crystal, space group, system, method, result
rock salt strontium telluride, -, "+3% biaxial strain in the (001) plane, other dimensions held", PBEsol, ⟨d_NN⟩ 3.307 Å; smallest first-neighbour distance of strontium 3.307 Å; distance from Sr to its farthest first-shell neighbor 3.406 Å
BaAl4, I4/mmm, +3% biaxial strain in the (001) plane, SevenNet-l3i5 (machine-learned potential), strain energy 7.856 meV/atom; mean in-plane stress (negative in compression) 1.685 GPa
TiHf3O8, No. 65, -, PBEsol, calculated smallest valence-to-conduction band gap at the same k-point 1.698 eV
MoHfSnSe6, No. 156, -, rev-vdW-DF2, volume 23.7 A^3/atom
PtPdSe2S2, -, "2D form, +0.75% uniaxial strain along a shortest lattice vector", HSE06@PBE, VBM depth below vacuum 5.97 eV
Co2PtSnO4, No. 12, -0.8% biaxial strain in the (001) plane, PBEsol, "near-Fermi-level density of states (DOS, window half-width ≈ 0.2 eV) 0.272 states/eV per atom; mean in-plane stress (negative in compression) -2.969 GPa"
Hf2ZnMgO6, No. 146, -, HSE06@PBE, calculated smallest valence-to-conduction band gap at the same k-point 6.656 eV
Mo3Ti3C4Si2, No. 156, -, SevenNet-l3i5 (machine-learned potential), enthalpy of formation -0.54 eV atom⁻¹